First-principles data

Compound; Space group; Theory; g(E_F) [per eV per atom]
MgRu2Sb; Fm-3m; r2SCAN; 0.35
BaLa2In2; P4/mbm; r2SCAN; 1.06
Hf3ZrC4; Pm-3m; r2SCAN; 0.12
MnRu2; C2/m; r2SCAN; 0.74
Y2Mg2Ag; I4/mmm; r2SCAN; 0.55
GeBSe4; I4_1/a; r2SCAN+rVV10; 0.39
Ca2Ir2AlSn3; Cm; r2SCAN; 0.41
Hf3Ru2; P4/mmm; r2SCAN; 0.47
Ca2Ir2InAl3; Cm; r2SCAN; 0.47
ErS2; P4/nmm; r2SCAN; 0.12
Y2Ru2In; Immm; r2SCAN; 0.68
CrMn2ZnN; P4/mmm; r2SCAN; 0.20
Sr2NiSn3; Fmmm; r2SCAN; 0.48
Ca2MnIr3Si4; P-4m2; r2SCAN; 0.50
Fe14IrGa; Cmmm; r2SCAN; 0.50
Pd2PtSn4; C2/m; r2SCAN; 0.37
CeMn4Al8; I4/mmm; r2SCAN; 0.47
BaLa5Sn3; P6_3/mcm; r2SCAN; 0.70
PtCu6Au3; P21/m; r2SCAN; 0.29
Sr3Pt7Al2; R-3m; r2SCAN; 0.39
Cs3Sc2US6; C2/m; r2SCAN+rVV10; 0.16
AuSbAs; P213; r2SCAN; 0.47
Ca2RuPt3Ge4; P-4m2; r2SCAN; 0.38
Hf6FeIn2; P-62m; r2SCAN; 0.85
Cu3As; Pm-3m; r2SCAN; 0.28
V4WRu5; P4/mmm; r2SCAN; 0.99
Hf3TiRh2; P4/mmm; r2SCAN; 0.59
USiSe; I4/mmm; r2SCAN; 0.71
LiLa2ThS5; Cmc2_1; r2SCAN; 0.19
CaNi2P4; Fddd; r2SCAN; 0.34
La5Cu19P12; P-62m; r2SCAN; 0.25
ZrCoZn4; Pmma; r2SCAN; 0.39